Calculated properties

At the DFT-HSE06 level, Sc$_{3}$SnO (Pm-3m, no. 221) (keeping the La$_{3}$SnO lattice) shows a calculated band-gap energy of 0.00 eV. At the HISS level, Sr$_{2}$Sc (I4/mmm, no. 139) shows a calculated band-gap energy of 0.00 eV.